Simulation summary

| crystal | space group | case | method | calculated widest gap near the Fermi level [eV] | calculated gap between filled and empty levels [eV] | observed |
|---|---|---|---|---|---|---|
| 21R-carborundum | R3m | - | DSH | 3.008 | 3.008 | band gap = 2.86 eV (21R, 4.2 K, indirect, exciton gap (exciton binding energy not added)) |
| AgInTe2 | I-42d | Bi substituting for In, 1 in 10 | DD-r2SCANH | 1.335 | 1.335 | undoped AgInTe2 (chalcopyrite, I-42d): band gap = 0.96 eV |